DFT results

compound; case; functional; remark; open-circuit longitudinal sound velocity along the c axis [km/s]
Mg and W co-doped wurtzite GaN (12.5% and 4.17% of cation sites, respectively); fully relaxed, single Ga₄₀Mg₆W₂N₄₈ SQS; DFT-PBEsol; not checked against measurements; 7.30
wurtzite-type ZnS with magnesium substituted on 16.7% of the cation sites; fully relaxed, single Zn₄₀Mg₈S₄₈ SQS; DFT (LDA); not checked against measurements; 6.11
Ga-doped wurtzite Zn₀.₆₇Mg₀.₃₃O with Ga on 4.17% of cation sites and charge-compensating vacancies on 2.08% of cation sites; fully relaxed, single Zn₂₉Mg₁₆Ga₂O₄₈ SQS; DFT-r2SCAN; not checked against measurements; 6.66
w-GaN with Ca at 18.8% of the metal sites and charge-balancing vacancies at 6.25% of the N sites; fully relaxed, single Ga₃₉Ca₉N₄₅ SQS; DFT (LDA); "not checked against measurements; the gap is narrow, which makes responses unsure"; 6.85